CsTlBi2S4 (P2/m)
functional: r2SCAN+rVV10
net moment: 0.00 μB per atom

BN (Immm)
functional: r2SCAN+rVV10
net moment: 0.00 μB per atom

ScHO (R-3m)
functional: DFT-r2SCAN
net moment: 0.00 μB per atom

Ca3PbN (Pnma)
functional: r2SCAN+rVV10
net moment: 0.00 μB per atom

Sr2Ge2TeO9 (I222)
functional: DFT-r2SCAN
net moment: 0.00 μB per atom

Al(CN2)F (Pmmm)
functional: DFT-HSE06
net moment: 0.00 μB per atom

Li2CuFeF6 (P1)
functional: r2SCAN+U
net moment: 0.00 μB per atom

Cu2CdSiTe4 (Pmm2)
functional: r2SCAN+rVV10
net moment: 0.00 μB per atom

Tl2MgS2 (P-3m1)
functional: DFT-r2SCAN
net moment: 0.00 μB per atom

TeO2 (P6_2)
functional: DFT-HSE06
net moment: 0.00 μB per atom

ScAu4 (C2/c)
functional: DFT-r2SCAN
net moment: 0.00 μB per atom

LiMgAs (P4/nmm)
functional: DFT-r2SCAN
net moment: 0.00 μB per atom

HfSeS (P3m1)
functional: r2SCAN+rVV10
net moment: 0.00 μB per atom

YRhGa2 (Cmcm)
functional: r2SCAN+rVV10
net moment: 0.00 μB per atom

In2Se3 (R3m)
functional: DFT-r2SCAN
net moment: 0.00 μB per atom

K3O(NO2) (P-42_1m)
functional: r2SCAN+rVV10
net moment: 0.00 μB per atom

TiO(OH)2 (Amm2)
functional: r2SCAN+rVV10
net moment: 0.00 μB per atom

WOCl3 (Immm)
functional: DFT-r2SCAN
net moment: 0.00 μB per atom

beta-BaZrF6
functional: DFT-r2SCAN
net moment: 0.00 μB per atom

GaPH2Br2 (C222_1)
functional: DFT-r2SCAN
net moment: 0.00 μB per atom

Ba2NF (P-3m1)
functional: DFT-r2SCAN
net moment: 0.00 μB per atom

AcBiO2Se (Amm2)
functional: DFT-r2SCAN
net moment: 0.00 μB per atom

Y2ONF (P-3m1)
functional: r2SCAN+rVV10
net moment: 0.00 μB per atom

NaSrP (P-62m)
functional: DFT-HSE06
net moment: 0.00 μB per atom